We ran DFT-LDA on a neutral B vacancy (site 3 of 3) in Ga3Al2B3P8 in P222 (32-atom cell, from the pure elements) (remark: doubtful: it includes the strain energy of another functional's geometry) and found that its formation energy E_f is 2.9 eV.

We ran HSE06 hybrid DFT on a neutral missing Zn atom (V_Zn) in F6 Ti1 Zn1 in P-31c (48-atom cell, from the pure elements) (remark: doubtful: it includes the strain energy of another functional's geometry) and found that its formation energy E_f is 11.9 eV.

We ran r2SCAN meta-GGA on a neutral missing Se atom (V_Se) (site 2 of 2) in Ge1 Sc4 Se2 Te1 in P2/m (32-atom cell, from the pure elements) and found that its formation energy E_f is 4.4 eV.

When a neutral missing Ga atom (V_Ga) in Ga2 Pt3 Sr1 in P6/mmm (36-atom cell, from the pure elements) is calculated with r2SCAN+SOC (remark: doubtful: it includes the strain energy of another functional's geometry), the formation energy E_f is 2.0 eV.

When a neutral Ge interstitial in Cd4SnGeO8 in C2/m (28-atom cell, from the pure elements) is calculated with r2SCAN meta-GGA, the formation energy E_f is 1.9 eV.

When a neutral missing Sc atom (V_Sc) (site 1 of 2) in Bi1 Sb1 Sc2 Te6 in Cm (30-atom cell, from the pure elements) is calculated with MACE-MPA-0 (machine-learned potential) (remark: doubtful: it includes the strain energy of another functional's geometry), the formation energy E_f is 4.1 eV.

When a neutral missing Se atom (V_Se) (site 7 of 7) in Cd4 S1 Se7 Zn4 in P3m1 (48-atom cell, from the pure elements) is calculated with r2SCAN+D3(BJ)-ATM, the formation energy E_f is 3.9 eV.

When a neutral P-on-In antisite (site 2 of 3) in In7GaP8 in Fmm2 (32-atom cell, from the pure elements) is calculated with r2SCAN meta-GGA, the formation energy E_f is 2.8 eV.

We ran MACE-MPA-0 (machine-learned potential) on a neutral missing Pt atom (V_Pt) (next to 2 Pt, 8 Si and 4 W) in Pt2 Si4 Ti1 W1 in P4/mmm (32-atom cell, from the pure elements) and found that its formation energy E_f is 1.1 eV.

We ran DFT (PBEsol) on a neutral missing Ta atom (V_Ta) in N1 O2 Sr1 Ta1 in P4mm (30-atom cell, from the pure elements) and found that its formation energy E_f is 13.2 eV.

When neutral Cd on the Pb site (Cd_Pb) (site 2 of 2) in Cd2 Pb3 S5 in C2/m (30-atom cell, from the pure elements) is calculated with DFT (PBEsol), the formation energy E_f is 0.1 eV.

When a neutral C interstitial defect (C_i) in Co1 Ni2 Sb1 in P4/mmm (32-atom cell, from the pure elements) is calculated with r2SCAN meta-GGA, the formation energy E_f is 0.4 eV.

When a neutral O interstitial defect (O_i) in zinc-blende AlAs in F-43m (32-atom cell, Al-rich) is calculated with r2SCAN meta-GGA, the formation energy E_f is -1.5 eV.

We ran r2SCAN meta-GGA on neutral Ag on the Ga site (Ag_Ga) (9-fold site) in Ag6 Ga8 In1 in R-3 (30-atom cell, from the pure elements) and found that its formation energy E_f is 0.0 eV.

When neutral C on the Ti site (C_Ti) in As1 C1 Nb1 Ti1 in P-3m1 (32-atom cell, from the pure elements) is calculated with PET-OMAD-S (machine-learned potential), the formation energy E_f is 6.5 eV.

When a neutral Nb vacancy (next to 5 Ge and 5 Pt) in NbPtGe in P21/m (36-atom cell, from the pure elements) is calculated with HSE06 hybrid DFT (remark: doubtful: it includes the strain energy of another functional's geometry), the formation energy E_f is 1.1 eV.

When a neutral missing Si atom (V_Si) (site 4 of 6) in C6 Ge1 Si6 Sn1 in Cm (42-atom cell, from the pure elements) is calculated with OFR2 (remark: doubtful: it includes the strain energy of another functional's geometry), the formation energy E_f is 5.6 eV.

We ran MACE-MPA-0 (machine-learned potential) on a neutral Ti vacancy (site 2 of 2) in ZrTi3N2 in Amm2 (24-atom cell, from the pure elements) and found that its formation energy E_f is 3.7 eV.

When a neutral Ni-on-Al antisite in a sheet of Ni5AlSe2 (32-atom cell, from the pure elements) is calculated with r2SCAN meta-GGA, the formation energy E_f is 2.6 eV.

When a neutral missing Co atom (V_Co) (site 3 of 4) in Co8 Ni1 Zr3 in Cm (36-atom cell, from the pure elements) is calculated with MACE-MPA-0 (machine-learned potential), the formation energy E_f is 1.9 eV.

When a neutral missing N atom (V_N) (site 1 of 6) in Al2 B3 In1 N6 in Cm (36-atom cell, from the pure elements) is calculated with HSE06 hybrid DFT (remark: doubtful: it includes the strain energy of another functional's geometry), the formation energy E_f is 3.7 eV.

When a neutral missing Sr atom (V_Sr) in Bi2 Li4 Sr1 in R-3m (49-atom cell, from the pure elements) is calculated with r2SCAN+rVV10, the formation energy E_f is 3.8 eV.

When a neutral missing In atom (V_In) in a sheet of Cr1 In1 S3 (20-atom cell, from the pure elements) is calculated with r2SCAN+rVV10 (remark: doubtful), the formation energy E_f is 4.1 eV.

We ran AM05 on a neutral C interstitial defect (C_i) in Al8 Co1 Sc2 in P4/mmm (33-atom cell, from the pure elements) (remark: doubtful: it includes the strain energy of another functional's geometry) and found that its formation energy E_f is 1.0 eV.